When magnesium cobalt sulfide (Mg5CoS6) in C2/m is calculated with DFT (r2SCAN), the atomic volume is 17.0 Å³ per atom.

When GeSi6C in R3m is calculated with GFN1-xTB (tight binding), the atomic volume is 19.9 Å³ per atom.